First-principles data

1. CaIn2N2 (space group P63/mmc): r2SCAN calculated density 6.08 g/cc, atomisation energy per atom 3.87 eV per atom
2. Sc3BN (space group P3m1): r2SCAN calculated density 3.40 g/cc, E_compound − E_competing phases 249 meV per atom, atomisation energy per atom 5.52 eV per atom, N(E_F) 0.26 per eV per atom
3. Bi2InAlSe5 (space group P3m1): optB86b-vdW volume per atom 26.7 Å³ per atom
4. YPtSi (space group P-6m2): r2SCAN theoretical energy gap 0.00 eV
5. TaO2(ClO2) (space group Cc): r2SCAN+rVV10 frequency of the lowest-lying optical mode 32 cm^-1, ω_max(Γ) with LO–TO splitting 951 cm^-1, summed width of the hyperbolic frequency windows 644 cm^-1, lowest polar phonon frequency 46 cm^-1
6. K2CuGaP2 (space group Pnma): r2SCAN+rVV10 volume per atom 23.2 Å³ per atom
7. MoSI (space group F-43m): HSE06 theoretical minimum direct energy gap 1.89 eV
8. LiCdPS4 (space group I-4): r2SCAN, for one domain at 0 K abs(d_33) 0.0 pC/N
9. AlO(OH) (space group Pmn21): HSE06 heat of formation -2.36 eV per atom [experiment: Al2O3(H2O) (phase not stated): formation enthalpy -1970.7 kJ/mol (298 K)]
10. LaYb (space group Pm-3m): r2SCAN ω_log (r2SCAN) 5.2 meV, r2SCAN London penetration depth λ_L in the clean limit 79 nm, clean-limit coherence length (r2SCAN) 75 nm, r2SCAN superconducting gap anisotropy on the Fermi surface 60 %, λ_ep⟨(ħω)²⟩ with the r²SCAN functional 34 meV²
11. tritin tetroxide (space group Pccn): r2SCAN theoretical energy gap 2.34 eV [experiment: Sn3O4 (phase not stated): optical gap 2.62 eV (hydrothermally grown microspheres)]
12. alpha-SnS (space group Pnma): r2SCAN electron density-of-states effective mass 0.43 m_0, m*_e along the lightest axis 0.16 m_0, electron effective mass in the heaviest direction 0.44 m_0, splitting between the lowest and next conduction bands at the conduction band minimum 0.88 eV, density of states effective mass of holes m_dh 0.81 m_0, minimum eigenvalue of the hole effective-mass tensor 0.21 m_0 [experiment: electron mass 0.45 m_e (density-of-states, approximate), hole mass 0.95 m_e (orthorhombic, density-of-states)]
13. KZr2Te3 (space group P-6m2): r2SCAN calculated density 5.87 g/cc, atomisation energy per atom 4.26 eV per atom, N(E_F) 0.663 per eV per atom
14. LuSiI (space group P-3m1): r2SCAN+rVV10, for the best-conducting or the mean polarisation energy of the lowest-lying plasmon mode for the most conducting or the mean polarization 16.95 eV
15. MgGe2Se2 (space group P-3m1): HSE06 theoretical minimum direct energy gap 0.60 eV
16. NaPoI (space group P4/nmm), wavelength: 633, thickness: 10: PBE, for the best-conducting or the mean polarisation energy of the lowest-lying plasmon mode for the most conducting or the mean polarization 3.24 eV
17. Mg2Cu (space group Fddd): r2SCAN+rVV10 spectral bandwidth of optical hyperbolicity 0.00 eV, C*_ab 3, lightness L* 94, a* -1, CIE b* 3, minimum plasma energy over polarizations 5.22 eV
18. Li3N (space group P6/mmm): HSE06 magnetization M 0.00 Bohr magnetons per atom
19. CsNb2HO5 (space group I41md): PBE0 theoretical energy gap 4.90 eV
20. potassium plumbite (space group P-1): r2SCAN+rVV10 volume per atom 21.8 Å³ per atom
21. AuCl (space group I41/amd): HSE06 theoretical minimum direct energy gap 2.14 eV
22. Na2AuBi (space group Cmcm), temperature: 600, carriers: electrons, doping: 19: phonons at Γ and the response to a field (r2SCAN+rVV10) DC dielectric constant specified in the AMSET settings 25.2, effective polar-mode energy E_po 15 meV
23. H5O2F (space group C2): r2SCAN+rVV10 calculated density 1.42 g/cc, E_compound − E_competing phases 16 meV per atom, atomisation energy per atom 3.52 eV per atom
24. TaWRh2Si2 (space group P21/m): r2SCAN magnetization M 0.00 Bohr magnetons per atom